[PET-MAD-S 1.6+D3(BJ) (machine-learned potential)] 6H-silicon carbide, initial structure: P63mc: directionally averaged lattice thermal conductivity κ_L at 300 K = 379.3 W/(m K), lattice contribution to the thermal conductivity normal to the c axis at 300 K = 412.7 W/(m K), phonon thermal conductivity along the c-axis at 300 K = 312.5 W/(m K), mean κ_lat of the monoisotopic crystal at T = 300 K = 420.9 W/(m K); vs experiment: thermal conductivity = 490 W/(m K) (6H, 300 K), thermal conductivity = 4.9 W/(cm K), or 490 W/(m K) (6H, single crystal, in the basal plane, 300 K, n-type, N impurity 1e17 per cm3, longitudinal heat flow), thermal conductivity = 273 W/(m K) (6H, single crystal, along c, 300 K, semi-insulating)